Calculated properties

When AgNi6Au in P4/mmm is calculated with PBEsol, the density ρ is 11.38 g cm⁻³, the mean NN distance is 2.565 Å, the lattice parameter along the a axis is 3.635 Å, the unit cell dimension c is 7.252 Å and the mean bond length between the Ag site and its 12 nearest neighbours is 2.566 Å.

When Al1 Cu2 Ga1 Se4 in No. 40 is calculated with r2SCAN, the density ρ is 5.134 g cm⁻³, the mean NN distance is 2.384 Å, the lattice parameter along the a axis is 7.933 Å, the unit-cell parameter b is 7.911 Å and the unit cell dimension c is 11.12 Å.

When AgNCO in Cm is calculated with r²SCAN+D3(BJ), the density ρ is 4.495 g cm⁻³, the mean NN distance is 1.442 Å, the lattice parameter along the a axis is 6.319 Å, the unit-cell parameter b is 12.63 Å, the unit cell dimension c is 5.553 Å and the ∠(a, c) of the conventional cell is 92.18 °.

We ran r2SCAN on In2Al3AsBi4 in R3m and found that its density ρ is 6.214 g cm⁻³, its mean NN distance is 2.703 Å, its lattice parameter along the a axis is 4.521 Å, its unit cell dimension c is 55.32 Å and its mean bond length between the Bi site and its 4 nearest neighbours is 2.796 Å.

When Cd1 Se1 Sn1 Te1 in No. 160 is calculated with r²SCAN+rVV10, the density ρ is 6.734 g cm⁻³, the mean NN distance is 2.962 Å, the lattice parameter along the a axis is 4.245 Å, the unit cell dimension c is 41.49 Å and the d_avg (Cd site to first-shell neighbours) is 2.923 Å.

When PuMn2 in P63/mmc is calculated with PBEsol, the density ρ is 13.71 g cm⁻³, the mean NN distance is 2.475 Å, the lattice parameter along the a axis is 5.231 Å, the unit cell dimension c is 7.235 Å and the mean bond length between the Mn site and its 6 nearest neighbours is 2.486 Å. Experimentally, PuMn2 (Cu2Mg type, Fd-3m) has a density of 11.95 g/cm³ (X-ray).

When As1 H4 Tl1 in No. 5 is calculated with PBEsol, the density ρ is 5.266 g cm⁻³, the mean NN distance is 1.762 Å, the lattice parameter along the a axis is 6.607 Å, the unit-cell parameter b is 4.597 Å, the unit cell dimension c is 6.103 Å and the ∠(a, c) of the conventional cell is 105.4 °.

We ran r2SCAN on Cu2 Mg3 Mn3 in No. 71 and found that its density ρ is 4.663 g cm⁻³, its mean NN distance is 2.698 Å, its lattice parameter along the a axis is 4.193 Å, its unit-cell parameter b is 4.210 Å, its unit cell dimension c is 14.72 Å and its mean bond length between the Mg site and its 12 nearest neighbours is 2.895 Å.